Computed values

Al2LuLaO6 [P-3m1, trigonal] was studied in r2SCAN, where its calculated energy band gap equals 3.94 eV.